Computed values

HSE06 gives interstitial P in B4C [Cm] a closest phosphorus–boron distance, charge state +1 of 1.84 Å.